DFT results

formula, symmetry, theory, bulk modulus [GPa]
Pt2Cu2ZnGa2, C2/m, r2SCAN, 159
La(SeO4)F, C2/m, r2SCAN, 56
MgZr3PdPt2Al2, Amm2, r2SCAN, 145
PdGeS3, C2/m, r2SCAN+rVV10, 29
ZrTa3V8, P3m1, r2SCAN, 191
GdAu2, I4/mmm, r2SCAN, 102
CaGa2As2, R-3m, r2SCAN, 62
Ba2NiZn4, I4/mmm, r2SCAN, 36
SrRh2P2, P3221, r2SCAN, 124
Fe2CoPt, P4/mmm, r2SCAN, 206
Ti4In2BN, P-3m1, r2SCAN, 129
Ti3PdZn2, P4mm, r2SCAN, 137
Ti6Ge2Si, P-62m, r2SCAN, 142
LuB2C, Pbam, r2SCAN, 195
Y5Pd4Ag, P4/mmm, r2SCAN, 91
La2Ir2Zn, Immm, r2SCAN, 108
YPt2Ag, P4/mmm, r2SCAN, 149
Ba2InAsO, P21/m, r2SCAN+rVV10, 45
CaV4O4(PO4)4, P-1, r2SCAN+U, 113
Zr3B4, Immm, r2SCAN, 197
NaAgF4, I4/mcm, r2SCAN, 42
potassium plumbate, Cmc21, r2SCAN, 45
MgPd5Cu2, I4/mmm, r2SCAN, 159
Cu2ScGaO4, P-3m1, r2SCAN, 158